MoO2Cl2(ads) → MoOCl2(ads) + O(ads) on Mo(110) at an O precoverage of 10.7 nm⁻², cell cross-section 1.12 nm^2 by rev-vdW-DF2 (remark: the layer has a lower arrangement that the search missed; the barrier may be far too high, as the path may not begin at the reactant's lowest pose; the layer rearranges into a higher form than its reference, and a lower one may exist) => Mo-O distance in the transition state (breaking bond) 2.64 Å, magnitude of the transition state's imaginary frequency (rigid slab) 44 cm-1, net Bader charge on the adsorbate in the transition state -1.63 e, zero-point correction to the forward barrier 0.00 eV
reaction MoO(OH)* + H* → MoO* + H2O* on Mo/Si-terminated tetragonal MoSi2(110) by rev-vdW-DF2 (remark: the saddle is only one stage's, and another may be higher; DFT didn't follow the whole path) => Mo-O distance in the transition state (breaking bond) 2.92 Å, O-H distance in the transition state (forming bond) 0.98 Å, magnitude of the transition state's imaginary frequency (rigid slab) 119 cm-1, net Bader charge on the adsorbate in the transition state -0.46 e, zero-point correction to the forward barrier 0.12 eV
the reaction Mo(H2O)(NH)* → Mo(NH)* + H2O* on Mo/N-terminated β-Mo2N(001) by rev-vdW-DF2 => Mo-O distance in the transition state (breaking bond) 2.78 Å, magnitude of the transition state's imaginary frequency (rigid slab) 128 cm-1, net Bader charge on the adsorbate in the transition state -0.32 e, zero-point correction to the forward barrier -0.03 eV